Relaxed structures from a DFT study of the asymmetric 40.5° grain boundary (5 -14 3)/(-5 -13 6) (Σ23) in fcc Ag

They can include metastable forms and reference structures, such as a clean host or a free molecule. Learned potentials proposed many of the starting structures, and made any amorphous part.

A form of the boundary (Ag230), relaxed in r2SCAN:
230
Lattice="11.2421 0 -0.0031 -3.7474 11.3664 0.007 -3.7768 3.712 31.8367" pbc="T T T"
Ag 3 6.916 0.144
Ag 7.874 8.156 0.267
Ag 1.505 9.388 0.419
Ag 6.373 10.629 0.533
Ag 3.744 0.498 0.673
Ag 8.614 1.731 0.811
Ag 2.237 2.972 0.938
Ag 7.112 4.189 1.092
Ag 0.739 5.439 1.212
Ag 5.622 6.651 1.362
Ag -0.749 7.908 1.486
Ag 4.127 9.138 1.623
Ag -2.25 10.385 1.767
Ag 6.372 0.264 1.889
Ag -0.01 1.488 2.043
Ag 4.864 2.723 2.153
Ag 9.729 3.946 2.308
Ag 3.358 5.174 2.437
Ag 8.231 6.41 2.559
Ag 1.871 7.64 2.719
Ag 6.744 8.895 2.823
Ag 0.379 10.144 2.967
Ag 5.248 11.384 3.11
Ag 2.612 1.259 3.239
Ag 7.492 2.48 3.414
Ag 1.095 3.72 3.52
Ag 5.985 4.896 3.708
Ag -0.396 6.173 3.79
Ag 4.491 7.359 3.906
Ag -1.881 8.635 4.041
Ag 3.007 9.888 4.153
Ag -3.393 11.138 4.35
Ag 5.254 1.044 4.459
Ag 10.115 2.24 4.654
Ag 3.727 3.487 4.741
Ag 8.621 4.703 4.877
Ag 2.222 5.876 5.061
Ag 7.102 7.136 5.1
Ag 0.723 8.378 5.241
Ag 5.627 9.599 5.353
Ag -0.75 10.906 5.491
Ag 7.892 0.768 5.694
Ag 1.458 2.018 5.793
Ag 0.011 4.56 6.149
Ag 6.378 3.193 6.159
Ag 4.829 5.583 6.321
Ag 3.292 8.068 6.377
Ag -1.471 6.948 6.46
Ag -3.011 9.309 6.546
Ag 1.912 10.633 6.642
Ag 4.012 1.861 6.963
Ag 6.644 11.815 7.046
Ag 9.045 3.054 7.197
Ag 7.55 5.553 7.377
Ag 2.668 4.31 7.622
Ag 5.939 7.724 7.688
Ag -0.323 9.241 7.739
Ag 1.065 6.797 7.766
Ag 4.406 10.114 7.781
Ag -1.955 11.474 8.015
Ag 0.364 2.792 8.225
Ag 7.168 1.357 8.428
Ag 3.588 6.807 8.821
Ag -0.98 5.32 8.959
Ag 7.125 9.684 9.03
Ag 0.857 11.547 8.966
Ag 5.111 3.201 9.24
Ag 7.778 4.021 9.518
Ag 2.596 2.022 9.788
Ag 2.282 9.274 9.756
Ag -3.062 7.095 9.929
Ag -3.799 12.142 10.061
Ag -0.402 8.136 10.186
Ag 5.689 5.818 10.332
Ag 4.812 10.86 10.266
Ag 3.001 4.67 10.555
Ag 0.336 3.451 10.881
Ag 8.962 2.125 11.04
Ag 2.522 12.23 11.104
Ag -2.642 9.719 11.349
Ag -0.124 10.909 11.343
Ag 5.979 8.507 11.36
Ag 0.778 6.092 11.613
Ag 3.39 7.334 11.551
Ag -1.909 4.928 11.727
Ag 6.667 3.587 11.994
Ag 4.099 2.369 12.113
Ag -2.262 12.495 12.364
Ag 6.363 11.217 12.546
Ag 1.109 8.756 12.619
Ag 3.667 9.982 12.605
Ag -1.515 7.549 12.741
Ag 7.118 6.344 12.815
Ag 4.5 5.118 12.995
Ag 1.9 3.88 13.192
Ag -0.763 2.615 13.386
Ag 4.069 12.708 13.526
Ag 1.44 11.481 13.672
Ag -1.188 10.224 13.841
Ag -3.783 8.999 13.927
Ag 4.868 7.81 14.006
Ag 2.246 6.586 14.118
Ag -0.375 5.345 14.203
Ag 8.237 4.113 14.339
Ag 5.591 2.86 14.538
Ag -0.769 12.984 14.723
Ag -3.401 11.728 14.924
Ag 5.203 10.492 15.059
Ag -0.026 8.028 15.242
Ag 2.576 9.265 15.152
Ag -2.631 6.81 15.323
Ag 6.002 5.603 15.428
Ag 3.386 4.364 15.593
Ag 0.757 3.117 15.752
Ag 9.349 1.864 15.914
Ag 2.952 11.978 16.081
Ag 0.323 10.731 16.24
Ag -2.293 9.492 16.406
Ag 6.34 8.285 16.511
Ag 3.735 7.067 16.591
Ag 1.133 5.83 16.682
Ag -1.494 4.603 16.775
Ag 7.11 3.367 16.909
Ag 4.478 2.111 17.111
Ag -1.882 12.235 17.296
Ag -4.528 10.982 17.495
Ag 4.084 9.75 17.631
Ag 1.463 8.509 17.716
Ag -1.159 7.285 17.828
Ag 7.492 6.096 17.907
Ag 4.897 4.871 17.992
Ag 2.269 3.614 18.161
Ag -0.36 2.387 18.308
Ag 4.473 12.48 18.448
Ag 1.809 11.215 18.642
Ag -0.791 9.977 18.839
Ag -3.409 8.751 19.019
Ag 5.224 7.546 19.093
Ag 0.042 5.113 19.229
Ag 2.6 6.339 19.215
Ag -2.654 3.878 19.288
Ag 5.971 2.6 19.47
Ag -0.39 12.726 19.72
Ag -2.958 11.508 19.84
Ag 5.618 10.167 20.107
Ag 2.931 9.003 20.221
Ag 0.319 7.761 20.283
Ag 3.833 4.186 20.491
Ag 6.351 5.377 20.485
Ag -2.27 6.588 20.474
Ag 1.187 2.865 20.73
Ag -5.253 12.971 20.793
Ag 3.373 11.644 20.953
Ag 0.708 10.425 21.279
Ag -1.98 9.277 21.501
Ag -1.103 4.235 21.568
Ag 4.111 6.959 21.648
Ag 7.508 2.953 21.772
Ag 6.771 8 21.905
Ag 1.113 13.073 22.046
Ag 1.427 5.821 22.078
Ag -4.069 11.074 22.315
Ag -1.402 11.894 22.594
Ag -3.416 5.411 22.804
Ag 2.852 3.548 22.867
Ag 4.689 9.776 22.875
Ag 0.121 8.288 23.012
Ag -3.459 13.738 23.405
Ag 3.345 12.303 23.609
Ag 5.664 3.621 23.819
Ag -0.697 4.981 24.053
Ag 4.032 5.854 24.094
Ag -2.23 7.371 24.145
Ag 2.644 8.298 24.068
Ag 1.041 10.785 24.212
Ag -3.841 9.543 24.457
Ag -5.336 12.041 24.637
Ag -2.935 3.28 24.787
Ag -0.303 13.234 24.871
Ag 1.797 4.463 25.191
Ag 6.72 5.786 25.287
Ag 5.18 8.147 25.373
Ag 0.417 7.028 25.456
Ag -1.12 9.512 25.513
Ag 3.698 10.535 25.685
Ag -2.669 11.902 25.675
Ag 2.251 13.077 26.041
Ag -4.183 14.327 26.14
Ag 4.459 4.189 26.343
Ag -1.918 5.496 26.48
Ag 2.986 6.717 26.593
Ag -3.393 7.959 26.733
Ag 1.487 9.219 26.772
Ag -4.912 10.392 26.957
Ag -0.018 11.608 27.093
Ag -6.406 12.855 27.18
Ag -1.545 14.051 27.374
Ag 7.102 3.957 27.484
Ag 0.702 5.207 27.68
Ag 5.59 6.46 27.793
Ag -0.782 7.736 27.927
Ag 4.105 8.922 28.044
Ag -2.276 10.199 28.126
Ag 2.614 11.375 28.314
Ag -3.783 12.615 28.42
Ag 1.097 13.836 28.595
Ag -1.539 3.712 28.724
Ag 3.33 4.951 28.866
Ag -3.035 6.2 29.011
Ag 1.838 7.455 29.115
Ag -4.522 8.685 29.275
Ag 0.351 9.921 29.397
Ag -6.02 11.149 29.526
Ag -1.155 12.372 29.68
Ag 3.719 13.607 29.791
Ag -2.663 14.831 29.945
Ag 5.959 4.71 30.066
Ag -0.418 5.957 30.211
Ag 4.458 7.187 30.348
Ag -1.913 8.444 30.471
Ag 2.97 9.656 30.622
Ag -3.403 10.906 30.742
Ag 1.472 12.123 30.896
Ag -4.905 13.364 31.022
Ag -0.035 14.597 31.161
Ag -2.664 4.466 31.3
Ag 2.204 5.708 31.415
Ag -4.165 6.939 31.567
Ag 0.709 8.179 31.69
Ag -5.651 9.395 31.837
